Simulation summary

* Ca2ZnSb2 in Cmc21: r2SCAN+rVV10 Zn 3d orbital occupancy per atom 10, normalized first moment of the occupied Zn 3d projected density of states about the VBM -7.56 eV, Sb 5s orbital occupancy per atom 1.8, normalized first moment of the occupied Sb 5s projected density of states about the VBM -9.30 eV, Sb 5p orbital occupancy per atom 4.8, normalized first moment of the occupied Sb 5p projected density of states about the VBM -2.22 eV
* CsZnPS4 in P21/m: r2SCAN+rVV10 Cs 5p orbital occupancy per atom 6.0, normalized first moment of the occupied Cs 5p projected density of states about the VBM -7.94 eV, Zn 3d orbital occupancy per atom 10, normalized first moment of the occupied Zn 3d projected density of states about the VBM -6.37 eV, P 3p orbital occupancy per atom 2.8, S 3p orbital occupancy per atom 4.8
* Cs2CeCo2O6 in R-3m: r2SCAN+U Co 3d orbital occupancy per atom 6.8, normalized first moment of the occupied Co 3d projected density of states about the VBM -4.37 eV, O 2p orbital occupancy per atom 5.0, normalized first moment of the occupied O 2p projected density of states about the VBM -1.98 eV
* K2ZrGe2O6 in C2/m: r2SCAN meta-GGA Ge 4p orbital occupancy per atom 1.3, normalized first moment of the occupied Ge 4p projected density of states about the VBM -4.03 eV, O 2p orbital occupancy per atom 5.0, normalized first moment of the occupied O 2p projected density of states about the VBM -2.69 eV
* Cs3LiTh2Se6 in C2/m: r2SCAN+rVV10 Cs 5p orbital occupancy per atom 6.0, normalized first moment of the occupied Cs 5p projected density of states about the VBM -7.86 eV, Th 6d orbital occupancy per atom 2.3, Th 5f orbital occupancy per atom 0.6, normalized first moment of the occupied Th 5f projected density of states about the VBM -0.54 eV, Se 4p orbital occupancy per atom 4.8
* C40H24N6O8Zn2 in P-1: r2SCAN+rVV10 N 2p orbital occupancy per atom 3.6, normalized first moment of the occupied N 2p projected density of states about the VBM -3.60 eV, H 1s orbital occupancy per atom 0.7, normalized first moment of the occupied H 1s projected density of states about the VBM -5.61 eV, Zn 3d orbital occupancy per atom 9.9, normalized first moment of the occupied Zn 3d projected density of states about the VBM -4.56 eV
* Cs2AgAuH6 in I4/mmm: r2SCAN meta-GGA Cs 5p orbital occupancy per atom 6.0, normalized first moment of the occupied Cs 5p projected density of states about the VBM -7.90 eV, Ag 4d orbital occupancy per atom 9.8, normalized first moment of the occupied Ag 4d projected density of states about the VBM -2.82 eV, Au 5d orbital occupancy per atom 9.5, normalized first moment of the occupied Au 5d projected density of states about the VBM -4.09 eV
* Ca2NiIr3Sn4 in P-4m2: r2SCAN meta-GGA Sn 5p orbital occupancy per atom 2.9, occupied Sn 5p band center relative to the Fermi level -3.53 eV
* C14H6CaCuN2O8 in P21/c: r2SCAN+rVV10 Cu 3d orbital occupancy per atom 9.3, normalized first moment of the occupied Cu 3d projected density of states about the VBM -2.35 eV, C 2p orbital occupancy per atom 2.4, normalized first moment of the occupied C 2p projected density of states about the VBM -5.65 eV, O 2p orbital occupancy per atom 4.7, normalized first moment of the occupied O 2p projected density of states about the VBM -3.49 eV
* TiMnGaC in P-3m1: r2SCAN meta-GGA Ga 4p orbital occupancy per atom 2.3, occupied Ga 4p band center relative to the Fermi level -3.17 eV, C 2p orbital occupancy per atom 3.4, occupied C 2p band center relative to the Fermi level -4.36 eV
* Ti2CoRhSb2 in Pm: r2SCAN meta-GGA Sb 5s orbital occupancy per atom 1.5, normalized first moment of the occupied Sb 5s projected density of states about the VBM -10.16 eV, Sb 5p orbital occupancy per atom 3.7, normalized first moment of the occupied Sb 5p projected density of states about the VBM -3.60 eV
* Sc8CTe3S3 in R-3m: r2SCAN meta-GGA Sc 3d orbital occupancy per atom 2.0, occupied Sc 3d band center relative to the Fermi level -2.69 eV, C 2p orbital occupancy per atom 3.5, occupied C 2p band center relative to the Fermi level -2.97 eV, Te 5s orbital occupancy per atom 1.7, occupied Te 5s band center relative to the Fermi level -12.40 eV
* BaRhPtGe2 in I-4m2: r2SCAN meta-GGA Ba 5p orbital occupancy per atom 6.0, occupied Ba 5p band center relative to the Fermi level -14.22 eV, Rh 4d orbital occupancy per atom 8.4, occupied Rh 4d band center relative to the Fermi level -3.04 eV, Pt 5d orbital occupancy per atom 9.0, occupied Pt 5d band center relative to the Fermi level -4.30 eV
* La2Ni3Ga4Al in P-4m2: r2SCAN meta-GGA Ga 4s orbital occupancy per atom 1.1, occupied Ga 4s band center relative to the Fermi level -6.50 eV, Ga 4p orbital occupancy per atom 2.3, occupied Ga 4p band center relative to the Fermi level -2.73 eV, Al 3p orbital occupancy per atom 2.2, occupied Al 3p band center relative to the Fermi level -3.50 eV
* PuBi2 in Cmcm: r2SCAN+rVV10 Pu 6d orbital occupancy per atom 2.3, Pu 5f orbital occupancy per atom 5.5, occupied Pu 5f band center relative to the Fermi level -0.95 eV, Bi 6s orbital occupancy per atom 1.6, occupied Bi 6s band center relative to the Fermi level -10.92 eV, Bi 6p orbital occupancy per atom 3.1
* Zn(NH3)CO3 in Pna21: r2SCAN+rVV10 Zn 3d orbital occupancy per atom 9.9, normalized first moment of the occupied Zn 3d projected density of states about the VBM -4.28 eV, C 2p orbital occupancy per atom 1.4, normalized first moment of the occupied C 2p projected density of states about the VBM -6.05 eV, O 2p orbital occupancy per atom 4.9, normalized first moment of the occupied O 2p projected density of states about the VBM -3.29 eV